| Formula | Symmetry | System | Method | Remark | Result |
|---|---|---|---|---|---|
| Au | Fm-3m | Hf on Au's site at the 1/2⟨110⟩ edge dislocation, Burgers vector 1/2⟨110⟩, line along ⟨112⟩, glide plane (111), one defect per 10.0 Å of line | PBEsol | the same calculation in r2SCAN missed its lab check in other metals | binding energy to the dislocation (positive = attractive) 0.04 eV |
| MoF6 adsorbed on Mo(321) precovered with 5.4 Al per nm² | - | 1.11 nm² cell | rev-vdW-DF2 | - | d_min(Mo_ads-Mo_surf) 2.84 angstrom; closest Mo(ads)–Al(surf) contact 3.10 angstrom; closest F(ads)–Mo(surf) contact 2.13 angstrom; closest F(ads)–Al(surf) contact 1.77 angstrom; largest Mo-F bond length inside the adsorbate 2.21 angstrom |